PBE0 run on BaCa7Mg4O12 (P3m1) finished: E_f = -2.77 eV atom⁻¹
HSE06 run on neodymium tantalate (NdTaO4) (C2/c) finished: E_f = -3.33 eV atom⁻¹
r²SCAN run on G-phase V6Ni16Si7 finished: E_f = -0.50 eV atom⁻¹
r²SCAN run on Ti3AlB4 (Pmmm) finished: E_f = -0.91 eV atom⁻¹
r²SCAN run on LiNi2Ru2CuSi2 (P-4m2) finished: E_f = -0.41 eV atom⁻¹
r²SCAN+U run on Zr9VO20 (P1) finished: E_f = -3.65 eV atom⁻¹
r²SCAN+rVV10 run on Ag2ZnIn2S5 (Cm) finished: E_f = -0.62 eV atom⁻¹
HSE06 run on SrTi(BO3)2 (R-3) finished: E_f = -2.93 eV atom⁻¹
r²SCAN run on ZrTi2Ge (I-4) finished: E_f = -0.49 eV atom⁻¹
r²SCAN+rVV10 run on Ag24OsP7Te32 (P1) finished: E_f = 0.05 eV atom⁻¹
r²SCAN run on A-gadolinium oxide finished: E_f = -3.69 eV atom⁻¹ [expt.: Gd2O3 (phase not stated): formation enthalpy = -1816 kJ/mol (from heat of combustion of Gd metal, per Gd atom)]
r²SCAN run on ZrFe3Ge2 (Pnma) finished: E_f = -0.28 eV atom⁻¹
r²SCAN run on La6CoIn2 (Amm2) finished: E_f = -0.30 eV atom⁻¹
r²SCAN run on Sr2La2MgTi3O12 (P1) finished: E_f = -3.51 eV atom⁻¹
r²SCAN run on Ga2AlAsTe3 (Cm) finished: E_f = -0.43 eV atom⁻¹
r²SCAN run on NaSr2IrO6 (P2_1/c) finished: E_f = -1.95 eV atom⁻¹